Simulation summary

Cs2PdCdBr6 in I4/mmm, tetragonal was studied in GGA-PBEsol, where its energy of formation equals -1.21 eV per atom.

Within r²SCAN+rVV10, C2N2Te in Cmce, orthorhombic (at 1.5 GPa) is found to have a calculated smallest direct gap of 3.266 eV.

Within r2SCAN meta-GGA, PbN3Br in P21/m is found to have an onset of strong absorption (10 per μm) of 3.390 eV, a reflectance at 589 nm of 19.72 %, a refractive index at 589 nm of 2.598, an extinction coefficient at 589 nm of 0.000, a refractive index at 193 nm of 1.572 and an extinction coefficient at 193 nm of 1.740.

Within r2SCAN meta-GGA, Pb3SiO5 in I4/mcm (remark: doubtful) is found to have a hole mass (harmonic mean over directions) of 0.679 m_e.

RhAgF6 in R-3, rhombohedral was studied in SevenNet-0 (machine-learned potential) (remark: doubtful: it relaxed to a cell whose proportions differ from the given one's by over 8%), where its bulk modulus equals 14 GPa.

CoNi7 in Fm-3m, cubic (-0.5% biaxial strain in the (001) plane) was studied in GGA-PBEsol, where its reflectance at 589 nm equals 69.04 %, its refractive index at 589 nm equals 2.428, its extinction coefficient at 589 nm equals 4.428, its refractive index at 193 nm equals 1.032 and its extinction coefficient at 193 nm equals 2.160.

MgGeN2 in Cm, monoclinic was studied in TPSS, where its mean electron mass equals 0.21 electron masses.

Within PET-MAD-S 1.6 (machine-learned potential), Cs2SiS3 in C2/m, monoclinic is found to have an energy of formation of -1.37 eV per atom.

TiNb11 in Cmmm, orthorhombic (-3% uniaxial strain along [100], other dimensions held) was studied in HSE06 hybrid DFT, where its calculated band gap equals 0.00 eV.

Within r2SCAN meta-GGA, ZrSnMoO6 in Cm, monoclinic is found to have an energy of formation of -2.45 eV per atom.

GeSiO4 in P-421m (+1.6% biaxial strain in the (100) plane, other dimensions held) was studied in rigid-ion Morse (force field), where its energy relative to the unstrained cell equals 9.993 meV/atom and its mean in-plane stress, positive in tension equals 10.87 GPa.

Mg3MnO4 in Pmmm, orthorhombic (-1.6% biaxial strain in the (010) plane) was studied in r2SCAN meta-GGA, where its net moment equals 0.00 μB per atom.